Within optB88-vdW, K₂LiSb (potassium lithium antimonide) (R3m, rhombohedral) is found to have an average electron effective mass of 0.15 m₀.

Li₂AgAuTiS₄ (I222, orthorhombic) was studied in rev-vdW-DF2, where its average electron effective mass equals 0.55 m₀.